First-principles data

| compound | system | method | remark | result |
|---|---|---|---|---|
| the gas-phase reaction GaH2(hmds) → GaH2 + hmds | hmds: bis(trimethylsilyl)amido | ωB97M-V//PBE0-D3(BJ) | not checked against measurements | bond dissociation enthalpy (BDE) at 298 K 401.5 kJ mol⁻¹; ΔG (298 K, 1 bar) 347 kJ mol⁻¹; ΔG (500 K, 1 bar) 310 kJ mol⁻¹; ΔG (700 K, 1 bar) 275 kJ mol⁻¹ |
| the gas-phase reaction WO2(OtBu)2 → WO2(OtBu) + OtBu | - | ωB97M(2)//PBE0-D3(BJ) | not checked against measurements | bond dissociation enthalpy (BDE) at 298 K 466.0 kJ mol⁻¹ |
| the gas-phase reaction SnMe3Br → SnMe2Br + Me | - | r2SCAN-D4//PBE0-D3(BJ) | - | bond dissociation enthalpy (BDE) at 298 K 259.3 kJ mol⁻¹ |
| gas-phase reaction Ti(NiPr2)(OMe)3 → Ti(OMe)3 + NiPr2 | - | ωB97M(2)//PBE0-D3(BJ) | not checked against measurements | bond dissociation enthalpy (BDE) at 298 K 297.8 kJ mol⁻¹ |